When MgCN2 (Cmcm) is calculated with a fit to the RPA's screening (on r²SCAN's bands), the inverse range of the dielectric screening is 1.34 Å⁻¹. We ran a fit to the RPA's screening (on r²SCAN's bands) on Berthollet's salt phase II and found that its inverse range of the dielectric screening is 1.41 Å⁻¹. We ran a fit to the RPA's screening (on r²SCAN's bands) on BaZrSe2S (Pnma) and found that its inverse range of the dielectric screening is 1.25 Å⁻¹. When perovskite MgGeO3 (Pnma) is calculated with a fit to the RPA's screening (on r²SCAN's bands), the inverse range of the dielectric screening is 1.48 Å⁻¹. We ran a fit to the RPA's screening (on r²SCAN's bands) on S (C2) and found that its inverse range of the dielectric screening is 1.19 Å⁻¹. We ran a fit to the RPA's screening (on r²SCAN's bands) on tetragonal KMgSb (potassium magnesium antimonide) (P4/nmm) and found that its inverse range of the dielectric screening is 1.09 Å⁻¹. When orthorhombic YScAl2O6 (yttrium scandium aluminum oxide) (Pmc21) is calculated with a fit to the RPA's screening (on r²SCAN's bands), the inverse range of the dielectric screening is 1.49 Å⁻¹. When monoclinic aluminum orthophosphate (C2/m) is calculated with a fit to the RPA's screening (on r²SCAN's bands), the inverse range of the dielectric screening is 1.34 Å⁻¹.